Simulation summary

According to HSE06, TiSn2 (I4/mmm) has a density of states within about 0.2 eV of the Fermi energy of 0.829 states/eV per atom and a mean Fermi speed of 5.016 10⁵ m/s.
According to PBEsol+SOC, epsilon-Co3N has a density of states within about 0.2 eV of the Fermi energy of 1.218 states/eV per atom, a largest atomic spin magnetic moment of 0.844 μB and a max. abs. orbital moment on a single atom of 0.028 μB.